DFT results

formula; case; method; mixing enthalpy ΔH_mix with respect to In3Se2S and In3Te2S in the same 2D structure [meV per atom]
In3TeSeS; two-dimensional crystal; PET-OMAD-S (machine-learned potential); -2.500